First-principles data

crystal; space group; case; method; remark; result
w-ZnO with 4.17% S on the anion sublattice; -; stress-free, Zn48O46S2 cell; r²SCAN+rVV10; not checked against measurements; "clamped static relative permittivity perpendicular to the c axis 8.85; c-axis static dielectric constant, strain-clamped 9.72"
reaction in which aqueous peracetic acid oxidizes the germanium–hydrogen bond of the GeH(SiH3)F-H cluster model for SiGe; -; 3 further explicit waters, etchant at 1 mol/L, multistep oxidation; r²SCAN-D4/SMD//B3LYP-D4; this method missed its lab check; "complexation free energy at 25 °C (reactant complex minus separated reactants) 22.5 kJ/mol; ΔG(separated reactants → intermediate adduct) at 25 °C 18.7 kJ/mol; Gibbs energy of the second transition state relative to the separated reactants (Ge-O forms, H-O forms, Ge-H breaks and O-O breaks, 25 °C) 61.7 kJ/mol; G(product complex) − G(separated reactants) at 25 °C -359.7 kJ/mol"
the gas-phase dissociation EtCpH → C6H7 (SMILES [CH2]C1=CC=CC1) + CH3; -; parent molecule: 1-ethylcyclopentadiene; r²SCAN-D4//ωB97X-D3(BJ); not checked against measurements; bond dissociation energy D_0 2.49 eV
CH2CO* → CH2* + CO* on Si-terminated CoSi2(111); -; -; harmonic transition-state theory on RPBE//rev-vdW-DF2; -; "log₁₀ of the forward rate constant kf (s⁻¹) at 200 °C 3.2; log₁₀ of the forward rate constant kf (s⁻¹) at 300 °C 5.1; log₁₀ of the forward rate constant kf (s⁻¹) at 400 °C 6.4; log10 kb (s⁻¹ per site, unit coverages) at 300 °C 0.9; reactive sticking coefficient at 300 °C (log10) -5.8"
H⁻ formation from gaseous Hf(O)H by electron-induced ion-pair dissociation, leaving HfO⁺; -; -; B2GP-PLYP-D3(BJ)//ωB97X-D3(BJ); not checked against measurements; thermochemical threshold Eth(0 K) 9.39 eV
MgH⁺ + NH2 dissociation channel of isolated MgH(NH2)⁺; -; -; ωB97M-V//ωB97X-D3(BJ); not checked against measurements; fragmentation energy at 0 K 1.96 eV
gaseous CNMe; -; name: methyl isocyanide; binary-encounter-Bethe (BEB) theory on Hartree-Fock orbitals with an ωB97M-V threshold; not checked against measurements; "total electron impact ionisation cross-section at 100 eV 5.88 Å²; total electron impact ionisation cross-section at 200 eV 4.77 Å²; total electron impact ionisation cross-section at 500 eV 2.85 Å²; total electron impact ionisation cross-section at 1000 eV 1.74 Å²"
cleavage of the Si–Si bond in the Si cluster model Si(SiH3)2(OH)-SiH3 by aqueous NH2O⁻; -; 3 further explicit waters, etchant at 1 mol/L, associative path; ωB97M-V/C-PCM//B3LYP-D4; this method missed its lab check; "Δ‡G at 25 °C (greatest increase from the reactants or any preceding local minimum) 35.2 kJ/mol; log10 k (Eyring, per bond, k in s⁻¹, 25 °C, 1 M etchant) 6.6"
(10-10) surface of LaCl3; -; reaction La(PMe3)* + PMe3(g) → La(PMe3)2* at a top La atom (originally bonded to 8 Cl), 1.96 nm² cell; ωB97M-V//r²SCAN+rVV10; "not checked against measurements; a state may be metastable"; ΔE of ligand uptake 0.21 eV
transition state of the gas-phase ligand exchange Ru(C2H5)Cp(CO)2 + Al(CH3)2Cl → RuCpCl(CO)2 + Al(C2H5)(CH3)2; -; singlet path; ωB97X-D3(BJ); -; "absolute value of the imaginary frequency 180 cm⁻¹; sum of Hirshfeld charges on the atoms of the first reactant 0.42 e"
second transition state in the aqueous cleavage of the Si-N bond of Si(NH2)2F-N(SiH3)2 (a cluster model of silicon nitride) by acid hydrolysis with H3O⁺; -; "3 further explicit waters, etchant at 1 mol/L, associative path; at this point: H transfer"; B3LYP-D4/C-PCM; -; "d(Si–N) for the bond to the leaving group 1.739 angstrom; absolute value of the imaginary frequency 461 cm⁻¹"
hydroxylated (101) surface of α-cristobalite SiO2, 4.9 OH nm⁻², all single silanols; -; "reaction O-WCl4* + AlMe3 → O-WMeCl3* + AlMe2Cl (ligand swap with a co-reactant; following O-H* + WCl5 → O-WCl4* + HCl; the grafted W is bonded to one O and one OH of the surface), 1.63 nm² cell"; r²SCAN+rVV10; -; "transition-state interatomic distance of the W–C bond made in the reaction 2.22 angstrom; transition-state interatomic distance of the Al–Cl bond made in the reaction 2.21 angstrom; transition-state interatomic distance of the C–Al bond broken in the reaction 2.34 angstrom; transition-state interatomic distance of the W–Cl bond broken in the reaction 2.61 angstrom; lower bound on the magnitude of the imaginary frequency at the transition state 25 cm⁻¹"
melt-quenched amorphous InGaZnO4 (quench rate 270 K/ps); -; "Zn atom (neighbours O at 1.95, 2.01 and 2.08 Å; H at 1.64 Å; nearest metal Zn at 3.01 Å; 1.64 Å from the defect) at interstitial H (charge -1; as H on metal; nearest metals Zn at 1.6 Å, Zn at 1.8 Å, In at 2.7 Å, Zn at 3.2 Å and Zn at 3.6 Å)"; LAK on r²SCAN geometries; "such values missed their lab check; a learned potential made the glass; the structure isn't a minimum in HSE06; usually not the lowest form at this charge"; "⁶⁷Zn quadrupole coupling C_Q (eQV_zz/h) -22.3 MHz; electric-field-gradient (EFG) asymmetry η 0.79"
the gas-phase dissociative ionization e⁻ + RhCp(C2Me2) → Rh(C2Me2) + Cp⁺ + 2 e⁻; -; C2Me2: 2-butyne; PBE0-D3(BJ)//ωB97X-D3(BJ); not checked against measurements; thermochemical threshold Eth(0 K) 11.96 eV
copper; Fm-3m; interstitial P diffusion, under 1 bar each of PH3 and H2, as if the solution stayed dilute and no compound formed; RPBE + harmonic transition-state theory on rescaled r²SCAN geometries and vibrations; not checked against measurements; "base-10 logarithm of the permeability in atoms per meter per second at 100 °C -13.5; base-10 logarithm of the permeability in atoms per meter per second at 400 °C 3.0; base-10 logarithm of the permeability in atoms per meter per second at 800 °C 10.8"
an isolated pair of neutral Ni and I atoms; -; lowest electronic state found, positive if the I end is positive; scalar-relativistic r²SCAN; -; "dipole moment function μ(R) at R = 0.3 Å -1.66 D; dipole moment function μ(R) at R = 0.35 Å 0.02 D; dipole moment function μ(R) at R = 0.4 Å -1.09 D; dipole moment function μ(R) at R = 0.45 Å -0.30 D; dipole moment function μ(R) at R = 0.5 Å -0.55 D; dipole moment function μ(R) at R = 0.6 Å -0.96 D"
substrate-free 1L-InSe with one adsorbed Ni atom; -; -; r²SCAN+rVV10; "the same atoms are lower as another defect; such values missed their lab check"; "(+1/0) CTL above the VBM 1.51 eV; (+1/0) CTL below the CBM 0.56 eV; (+1/0) charge transition level relative to the vacuum level -4.75 eV; (0/-1) CTL above the VBM 1.57 eV; (0/-1) CTL below the CBM 0.50 eV; (0/-1) charge transition level relative to the vacuum level -4.70 eV"
TiCl4/hydroxylated β-Ga2O3(010) with terminal and bridging OH coverages of 5.8 and 5.8 nm⁻² respectively; -; coverage 0.73 per nm², intact; r²SCAN+rVV10; not checked against measurements; ΔE_ads (negative means binding) -1.85 eV
intermediate in the gas-phase ligand metathesis HfCl4 + AlH(CH3)2 → HfHCl3 + Al(CH3)2Cl; -; singlet, with both the old and the new bonds; ωB97X-D3(BJ); -; "Hf–Cl distance (bond broken in the reaction) 2.63 angstrom; hafnium-chlorine bond order from Mayer analysis for the bond that the reaction breaks 0.47; Al–H distance (bond broken in the reaction) 1.67 angstrom; aluminum-hydrogen bond order from Mayer analysis for the bond that the reaction breaks 0.50; Hf–H distance (bond formed in the reaction) 2.06 angstrom; Hf-H MBO (bond formed on reaction) 0.44"
3C-gallium phosphide; -; P vacancy, in its lowest form at each charge; DFT-r2SCAN; not checked against measurements; isotropic elastic dipole in charge state +3 with the Fermi level at the VBM (positive for lattice expansion) 11.8 eV
isolated system of one neutral nickel atom and one neutral krypton atom; -; lowest electronic state found; scalar-relativistic r²SCAN; -; "energy separation of the two lowest-lying electronic configurations found at an internuclear distance of 0.3 Å 0.03 eV; energy separation of the two lowest-lying electronic configurations found at an internuclear distance of 0.4 Å 0.22 eV; energy separation of the two lowest-lying electronic configurations found at an internuclear distance of 0.45 Å 0.29 eV; energy separation of the two lowest-lying electronic configurations found at an internuclear distance of 0.5 Å 0.49 eV; energy separation of the two lowest-lying electronic configurations found at an internuclear distance of 0.6 Å 0.51 eV; energy separation of the two lowest-lying electronic configurations found at an internuclear distance of 1.8 Å 0.68 eV"
amorphous indium gallium zinc oxide with an atomic ratio of In:Ga:Zn = 1:2:1; -; "Ga atom (bonded to 5 O; 3.45 Å from the defect) at interstitial H (charge +1; as a hydroxyl; nearest metals In at 2.5 Å, Ga at 2.5 Å, In at 2.6 Å, Ga at 3.0 Å and Ga at 3.0 Å)"; DFT-r2SCAN; "not checked against measurements; a learned potential made the glass; includes a lasting rearrangement of the glass; without the cell's charged background, about 0.2 eV higher per unit of positive charge; with the core hole its sign may differ"; "Ga 1s BE shift (initial state only) vs. mean Ga BE of the defect-free film 0.08 eV; defect-induced initial-state shift in the Ga 1s binding energy of the same atom 0.12 eV"
Si(111):H (1 H on each outermost Si); -; recoil ejection of Si from the surface, kick along the outward normal to the Si atom, which has 4 Si-Si bonds to the surface and lies 2.26 Å below the highest atom, 1.15 nm² cell at 0 K; r²SCAN molecular dynamics; "this method missed its lab check on differences between elements' cohesive energies; from the kinematics of one elastic head-on hit from behind, so not a sputtering threshold"; "He ion energy required to give the threshold recoil in a head-on elastic collision 29.6 eV; Ne ion energy required to give the threshold recoil in a head-on elastic collision 13.3 eV; Ar ion energy required to give the threshold recoil in a head-on elastic collision 13.3 eV; Kr ion energy required to give the threshold recoil in a head-on elastic collision 17.2 eV; Xe ion energy required to give the threshold recoil in a head-on elastic collision 22.3 eV; electron beam energy at the knock-on threshold 145 keV"
gaseous Te(NH2)(NEtMe); -; name: amido(ethylmethylamido)tellurium; B2GP-PLYP-D3(BJ)//ωB97X-D3(BJ); not checked against measurements; "VIE 7.91 eV; EA_adiab 0.33 eV; vertical detachment energy of the anion 1.50 eV"